DFT results

We ran SevenNet-l3i5 (machine-learned potential) on Sc3Ta2NbC6 (C2/m) and found that its K_0 is 214 GPa. When Y2OBr2 (C2/m) is calculated with rVV10, the K_0 is 34 GPa. When La3Al3Ga (Imm2) is calculated with DFT (PBEsol), the K_0 is 51 GPa. When Cu3Au5 (Amm2) is calculated with EAM (force field), the K_0 is 216 GPa. We ran DFT (PBEsol) on NiAgAl2 (P4/mmm) and found that its K_0 is 134 GPa. When LiBaBi (P4/nmm) is calculated with PET-OMAD-S (machine-learned potential), the K_0 is 24 GPa. We ran DFT (PBEsol) on Sr8AsP5 (I-4) and found that its K_0 is 43 GPa. When Fr2KCl3 (P-3m1) is calculated with DFT (PBEsol), the K_0 is 15 GPa. When MnBe5Te6 (Cm) is calculated with DFT (r2SCAN), the K_0 is 55 GPa. We ran PET-OMat-S (machine-learned potential) on Ti5Mo3Al4N4 (P3m1) and found that its K_0 is 165 GPa. We ran MACE-MPA-0 (machine-learned potential) on HfNbPt2Ge2 (Pmn21) and found that its K_0 is 205 GPa. When Fe7Co2 (P-3m1) is calculated with MEAM (force field), the K_0 is 193 GPa. We ran DFT (r2SCAN) on CsRbV2N4 (F-43m) and found that its K_0 is 116 GPa. When RuSn2 (I4/mcm) is calculated with SevenNet-l3i5 (machine-learned potential), the K_0 is 103 GPa. We ran DFT (PBEsol) on Mg5In2Sn2 (C2/m) and found that its K_0 is 44 GPa. We ran DFT (r2SCAN) on In2GaBNP3 (P1) and found that its K_0 is 104 GPa. We ran PET-OMat-S (machine-learned potential) on La2PdNiCu (P21/m) and found that its K_0 is 55 GPa. We ran MACE-MPA-0 (machine-learned potential) on Y4CN (Imma) and found that its K_0 is 70 GPa. We ran SevenNet-l3i5 (machine-learned potential) on Zr2Pt3Si4 (Cmce) and found that its K_0 is 167 GPa. We ran DFT (PBEsol) on Sc3IrGa2Al3 (P-62m) and found that its K_0 is 110 GPa. We ran DFT (PBEsol) on Mo4WAl (C2/m) and found that its K_0 is 248 GPa. We ran DFT (PBEsol) on SrCaO4 (C2/m) and found that its K_0 is 79 GPa. We ran PET-MAD-S 1.6 (machine-learned potential) on CaYAuSn (F-43m) and found that its K_0 is 61 GPa. We ran hybrid DFT (HSE06) on TiZnIn2 (P4/mmm) and found that its K_0 is 93 GPa.